DFT results

TiZrWN<sub>3</sub> in #174
functional: r²SCAN
computed VBM–CBM gap: 0.00 eV

Ba3P2O8 in R-3m
functional: HISS
computed VBM–CBM gap: 7.90 eV